| compound | space group | case | functional | remark | result |
|---|---|---|---|---|---|
| chalcopyrite silver aluminum ditelluride | - | (110) surface | r²SCAN | - | γ_surf 0.3 J m⁻² |
| Ca2RuSi2 | C2/m, no. 12 | - | r²SCAN | - | minimum anti-site pair energy 2.36 eV |
| Ni7B3 | P63mc | (10-11) surface, no spin | r²SCAN | - | γ_surf 2.5 J m⁻² |
| Ge5Se4S | C2/m | - | r²SCAN | - | net magnetic moment μ 0.0 μB/atom |
| GaLaO6Te | P-31c, no. 163 | - | r2SCAN+rVV10 | - | bulk modulus B0 149 GPa |
| Ag2BeSnTe4 | I-42m, no. 121 | (001) surface | r²SCAN | - | γ_surf 0.3 J m⁻² |
| HfSe5 | Cmcm | - | r2SCAN+D4 | - | energy of exfoliation 13.8 meV Å⁻²; E_exf (no vdW term) 3.95 meV Å⁻² |
| BiGd2O2 | I4/mmm, no. 139 | - | r²SCAN | - | elongation of the Wulff shape 1; equilibrium crystal shape (ECS) flatness 1; dominant facet family's share of the equilibrium crystal shape (ECS) area 50 %; weighted surface energy γ̄ (Wulff shape) 0.833 J m⁻²; ΔEf (5 nm particle) -2.720 eV/atom; sphericity of the equilibrium crystal shape 0.90 |
| zinc monoxide (ZnO) | - | substitutional Ag on the Zn site | the study of a defect (r2SCAN, against HSE06's band edges, with one trapped carrier's self-interaction removed) | - | E_f(defect) at EF = (EV + EC)/2 for the most favorable chemical potentials 2.09 eV |
| B2BaRh2 | I4/mmm, no. 139 | - | r2SCANh | - | volumetric mass density 6.95 g cm⁻³; decomposition energy ΔEd (compound minus competing phases) -46 meV per atom |
| Ge2HfZr2 | P4/mbm, no. 127 | (310) surface | r2SCAN+rVV10 | - | WF 3.9 eV |
| CeN2Th | R-3m, no. 166 | - | r²SCAN | - | E_f -1.7 eV/atom |
| IrLaMg4 | P-62m, no. 189 | - | r²SCAN | - | computed band gap 0.0 eV |
| Ca2InPd2 | C2/c, no. 15 | - | r²SCAN | - | average energy of a set of vacancies 1.44 eV |
| AgIn3P2Te2 | P-4m2, no. 115 | interstitial B atom | r2SCAN+rVV10 | - | ΔV_rel(B_i) -4.1 Å³; Δμ_tot of the cell upon incorporation of a single B atom 1 Bohr magnetons |
| Pd8Se | I4/mmm, no. 139 | (310) surface | r²SCAN | - | WF 4.9 eV |
| dilithium cuprate (Li2CuO2) | Immm, no. 71 | (010) surface | r²SCAN | - | γ_surf 0.7 J m⁻² |
| As3Cd2Ge2P | C2, no. 5 | - | HSE06 | - | computed direct gap Eg^dir 0.74 eV; computed band gap including spin-orbit coupling 0.69 eV |
| AlGaMgO4 | P4_122, no. 91 | ion: H, by: interstitial, directions: 3 | a search for hops corrected in HSE06 (with a learned potential, which alone relaxed some or all structures) | - | HSE06 hydrogen interstitial migration energy for three-dimensional diffusion 0.249 eV |
| Mo3Nb6Ti | P2_1/m, no. 11 | - | r²SCAN | - | E_f -0.1 eV/atom |
| Ni4Sc5Si6 | Immm, no. 71 | interstitial S atom | r²SCAN | - | binding energy (BE) of one additional S atom 0.22 eV; ΔV_rel(S_i) 15.8 Å³; Δμ_tot of the cell upon incorporation of a single S atom 0.00 Bohr magnetons |
| Ho2FeAl8 | P4/mmm | - | r²SCAN | 4f moments left out | net magnetic moment μ 0.0 μB/atom |
| AlAu2InO4 | P-3m1, no. 164 | - | r²SCAN | - | average volume per atom 13 Å³ per atom |
| Ag16Hg7MnSn8Se8S24 | Cm | - | r2SCAN+rVV10 | - | volumetric mass density 5.78 g cm⁻³; decomposition energy ΔEd (compound minus competing phases) 35 meV per atom; cohesive energy 3.16 eV/atom |
| Ga6LaPd | P4/mmm, no. 123 | - | r2SCAN+rVV10 | - | E_f -0.6 eV/atom |
| GeK2Se4 | P2_1/c, no. 14 | - | r2SCAN+rVV10 | - | net magnetic moment μ 0.0 μB/atom |
| SnGe2Si | I-42d | - | r²SCAN | - | modulus of elasticity in shear 49 GPa; Young's modulus 118 GPa |
| AgCa8O32Sr23 | P4/mmm, no. 123 | - | r²SCAN | - | modulus of elasticity in shear 55 GPa; Young's modulus 140 GPa |
| AcGaN | P4/nmm, no. 129 | (210) surface | r²SCAN | perhaps lowered by a distortion | γ_surf 0.6 J m⁻² |
| GaTa4Te4Se4 | F-43m | - | r²SCAN | - | E_f -0.7 eV/atom |
| Cr2MgSe4 | Fd-3m, no. 227 | - | r²SCAN | - | E_f -1.0 eV/atom |
| FeIr2 | Immm, no. 71 | Cr as a dilute alloying solute | r²SCAN | - | solution enthalpy ΔH_sol of chromium -0.73 eV; ΔH_sol(Cr) at saturation 0.19 eV; Cr impurity relaxation volume Ω_rel 0.6 Å³ |